Compound; Case; Functional; Remark; ⟨d⟩ of the stretching bonds [Å]
β-Si3N4(0001) covered with NH2 (6.0 nm⁻²) and NH (6.0 nm⁻²); band of the symmetric C-H stretch of CH3 bonded to Si (2 modes per cell) at the reacting site after the step N-H* + SiMe3Cl → N-SiMe2Cl* + CH4, cell covering 1.5 square nanometres; PBEsol; the product may have lower forms; 1.104